Formula  Space group  Theory  Formation energy per atom [eV per atom]
Zn2Ir11W7  No. 25  PBE  -0.3
Rh6CrV  No. 225  r²SCAN  -0.3
Co6ScGe6  No. 191  PBE  -0.3
Pt3Sr2O8  No. 166  PBE  -1.3
CuLiF2  No. 166  r²SCAN  -2.2
Na2NiAs2  Cmcm  r²SCAN  -0.5
CrNbVO6  P312  PBE  -2.3
calcite-type TiBO3  No. 167  PBE  -2.6